Computed values

1. Co2PtSiGe (Amm2): r2SCAN (remark: doubtful: it includes the strain energy of another functional's geometry) enthalpy of formation -0.16 eV per atom
2. orthorhombic intermetallic Cu7PtAu (Imm2): r2SCAN average volume per atom 12.7 Å3/atom
3. monoclinic titanium tin platinum selenide TiSn2Pt2Se10 (C2/m), at 6 gigapascals: LDA DOS within ~0.4 eV of EF 0.258 states/eV per atom
4. monoclinic intermetallic Au7Ag2In2 (C2/m), [001] axis strained uniaxially by +0.5%: r2SCAN d_max from Au to its first coordination shell 3.361 Å
5. Ba2Ag2Zn4GaPb (C2), -0.8% uniaxial strain along [010]: WC DOS within ~0.2 eV of EF 0.459 states/eV per atom
6. monoclinic B5NPSb3 (Cm): SevenNet-l3i5 (machine-learned potential) enthalpy of formation 0.37 eV per atom
7. tetragonal strontium cobalt osmium oxide Sr2CoOsO6 (I4/m): r2SCAN magnetization M 0.52 μ_B/atom
8. orthorhombic magnesium mercury zinc telluride MgHg2ZnTe4 (Pmm2), [001] axis strained uniaxially by -2%: PBEsol computed Eg^dir 0.355 eV
9. rhombohedral mercury cadmium zinc telluride HgCd3Zn4Te8 (R3m): AK13 computed VBM–CBM gap 1.42 eV
10. Al3BNP3 (Cm), +1% biaxial strain in the (010) plane: HSE06 computed Eg^dir 0.834 eV, median of the optical transition energies 5.781 eV
11. orthorhombic MgZn3SeTe3 (Amm2): LDA (remark: doubtful: it includes the strain energy of another functional's geometry) enthalpy of formation -0.50 eV per atom
12. orthorhombic hafnium zirconium zinc oxide Hf5ZrZn2O2 (Amm2), at 8 gigapascals: rev-vdW-DF2 DOS within ~0.2 eV of EF 0.632 states/eV per atom
13. Mn3FeV2Al2 (Fmmm): PBEsol (remark: doubtful) DOS within ~0.2 eV of EF 0.720 states/eV per atom, electron spin polarization in an energy window around EF -80.21 %, modulus of rigidity (Hill average) 121.3 GPa, Hill-averaged Young's modulus 305.2 GPa, largest single-site spin moment (m_max) 1.282 μ_B, Hill-averaged Poisson ratio 0.258
14. cubic barium rhodium silicide BaRhSi (P213), -3% biaxial strain in (110), no Poisson relaxation: r2SCAN (remark: doubtful) E_strain 23.88 meV/atom
15. monoclinic ZrPt3Ge2Si2 (Pm): MACE-MPA-0 (machine-learned potential) (remark: without LO-TO splitting) highest Γ-point phonon frequency 339 cm-1
16. rhombohedral calcium titanium hydride CaTiH4 (R-3m): PBEsol crystal density 2.782 g/cm³, average distance from each atom to its closest neighbor 1.953 Å, unit cell dimension a 3.344 Å, lattice parameter c 17.00 Å, average distance from the Ca site to its 8 nearest neighbors 2.211 Å
17. monoclinic Cu4AlGa2BS8 (C2): HSE06 shortest bond length from B to its first coordination sphere 1.961 Å, d_max from B to its first coordination shell 1.965 Å
18. Cu2ZnHfS4 (Pmn21): PET-OMat-S+D3(BJ) (machine-learned potential) (remark: without LO-TO splitting) highest Γ-point phonon frequency 379 cm-1
19. cubic lithium lutetium nickel silicide LiLuNiSi (F-43m): PBEsol average volume per atom 13.9 Å3/atom
20. trigonal hafnium platinum phosphide HfPt2P2 (P-3m1): r2SCAN average volume per atom 16.8 Å3/atom
21. tetragonal silver manganese chloride Ag2MnCl4 (I-4): PBEsol average volume per atom 25.3 Å3/atom
22. rhombohedral In7NAs3Sb3 (R3m): PBEsol DOS within ~0.4 eV of EF 0.126 states/eV per atom
23. tetragonal CO2 (P42/mnm), at 4 gigapascals: DSH computed Eg^dir 12.44 eV
24. Zr4Ni4LiAg (P4/m): SOGGA computed VBM–CBM gap 0.00 eV